DFT results

freestanding (110)-oriented monoclinic ZrO2 (P21/c) thin film with a thickness of 8 cation layers, 3 O replaced by NH on each surface per 39 Å² cell by r2SCAN on r2SCAN+rVV10 geometries (remark: not checked against measurements) → surface energy (mean of both faces, relative to the crystal and free NH3 and H2O at 0 K) 2.93 J/m2, energy relative to the bulk monoclinic (P21/c) phase and free NH3 and H2O at 0 K 881.8 meV per cation, energy change from the bare film (per O replaced by NH, taking up NH3 and giving off H2O, negative if favorable) 1.155 eV
freestanding (100)-oriented monoclinic HfO2 (P21/c) thin film with a thickness of 6 cation layers, lateral cell dimensions optimized, as-cut areas used, no adsorbates by HSE06 on r2SCAN+rVV10 geometries (remark: not checked against measurements) → surface energy (mean of both faces) 1.82 J/m2, energy relative to the bulk monoclinic (P21/c) phase 514.6 meV per cation, magnitude of the difference between its faces' vacuum levels 0.00 eV
unsupported 6-cation-layer Hf0.5Zr0.5O2 (100) slab cleaved from the antipolar Pbca phase, indexed with a = 10.0 Å, b = 5.2 Å, c = 5.1 Å, Hf and Zr on alternating planes, each surface with 1 × (2 F in place of one O) per 27 Å² by HSE06 on r2SCAN+rVV10 geometries (remark: not checked against measurements) → surface energy (mean of both faces, relative to the crystal and free HF and H2O at 0 K) 0.36 J/m2, energy relative to the bulk monoclinic (P21/c) phase and free HF and H2O at 0 K 153.7 meV per cation, energy of the crystal that it was cut from relative to the bulk monoclinic (P21/c) phase 55.4 meV per cation, energy change from the bare film (per O replaced by 2 F, taking up HF and giving off H2O, negative if favorable) -2.461 eV, magnitude of the difference between its faces' vacuum levels 0.00 eV, change in ionisation energy from the bare film (from the bulk band edge, mean of both faces) 1.27 eV